First-principles data

φ-AgIn₂, Li at the In position (LiIn), 1 in 16 by v2-sregTM => DOS near E_F (about ±0.4 eV) 0.388 states/eV per atom
La₂Ir₂Ni (No. 12), Ag at the Ir position (AgIr), 1 in 12 by r2SCAN+rVV10 => DOS near E_F (about ±0.4 eV) 0.636 states/eV per atom
La₂RuFeSi₄ (No. 38), neutral Ru vacancy (VRu), 32-atom cell by HSE06 => DOS near E_F (about ±0.4 eV) 0.356 states/eV per atom
FePt₄ (No. 87) by HSE06 => DOS near E_F (about ±0.4 eV) 0.585 states/eV per atom, degree of spin polarisation around E_F -47.82 %, highest spin magnetic moment among all atomic sites 3.749 Bohr magnetons
Fe3As (Pm-3n), Pb substituting for As, 1 in 8 by PBEsol => DOS near E_F (about ±0.4 eV) 0.693 states/eV per atom, degree of spin polarisation around E_F -33.86 %, total magnetization of the cell 55.38 Bohr magnetons, highest spin magnetic moment among all atomic sites 2.342 Bohr magnetons
Pt5SSe5Te4 (P3m1), P substituting for Se (site 2 of 5), 1 in 15 by HISS => DOS near E_F (about ±0.4 eV) 0.172 states/eV per atom
Ag₄Cu₅ (No. 156), Au at the Ag position (AuAg) (site 3 of 4), 6.25% Au by vdW-DF2 => DOS near E_F (about ±0.4 eV) 0.300 states/eV per atom
TiMo₇ (No. 10), neutral Mo vacancy (VMo) (site 2 of 4), 32-atom cell by PBEsol => DOS near E_F (about ±0.4 eV) 0.724 states/eV per atom
Hf₄InN₃ (No. 194), O at the N position (ON) (site 2 of 2), 1 in 18 by r2SCAN => DOS near E_F (about ±0.4 eV) 0.273 states/eV per atom
Mg₄Ag₅Bi (No. 123), Sn at the Bi position (SnBi), 1 in 4 by HSE06 (remark: doubtful) => DOS near E_F (about ±0.4 eV) 0.224 states/eV per atom
A15 Nb3Sn (Pm-3n), Mo substituting for Sn, 1 in 8 by HSE06 => DOS near E_F (about ±0.4 eV) 0.803 states/eV per atom
LaPdCd (No. 157) by HSE06 => DOS near E_F (about ±0.4 eV) 0.593 states/eV per atom
CaPt₄Ga₆ (No. 187), Ni at the Pt position (NiPt) (10-fold site), 1 in 12 by PBEsol => DOS near E_F (about ±0.4 eV) 0.371 states/eV per atom
VPd₁₁ (No. 65) by HSE06 => DOS near E_F (about ±0.4 eV) 0.770 states/eV per atom
Sc3CAs (Cmcm), La substituting for Sc (14-fold site), 5.56% La by r2SCAN => DOS near E_F (about ±0.4 eV) 0.704 states/eV per atom
LaYRuPd (No. 216) by r2SCAN+rVV10 => DOS near E_F (about ±0.4 eV) 0.507 states/eV per atom